First-principles data

formula, case, functional, remark, result
"SiO2 (amorphous, surface OH: 4.1 nm⁻²)", "band of the symmetric Si-Cl stretch of Cl bonded to Si (mixed with the skeletal bend at SiH bonded to two Cl and O; one mode per cell) at the reacting site after the step O-H* + SiHCl3 → O-SiHCl2* + HCl, 1.5 nm² supercell", rev-vdW-DF2, "one small patch, and a learned potential made the glass; the product may have lower forms", avg. bond length (stretching bonds) 2.067 Å
H-passivated Si(100)-2×1 surface made up of H–Si–Si–H dimers, "band of the C-H stretch of CH2 bonded to two C (mixed with the antisymmetric C-H stretch of CH2 bonded to C and Si; one mode per cell) at the reacting site after the step Si-H* + Si(nPr)Cl3 → Si-Si(nPr)Cl2* + HCl, 1.2 nm² supercell", r²SCAN+rVV10, the product may have lower forms, avg. bond length (stretching bonds) 1.096 Å; Cartesian interatomic force constant along the bond 29.0 eV/Å²; relative contribution of the named vibration to the band 48 %
β-Si3N4(0001) surface terminated with 6.0 NH2 and 6.0 NH per nm², "band of the antisymmetric N-H stretch of weakly hydrogen-bonded NH2 bonded to Si (one mode per cell) at the reacting site after the step N-H* + SiMe2(NMe2)2 → N-SiMe2(NMe2)* + HNMe2, 1.5 nm² supercell", rev-vdW-DF2, the product may have lower forms, avg. bond length (stretching bonds) 1.018 Å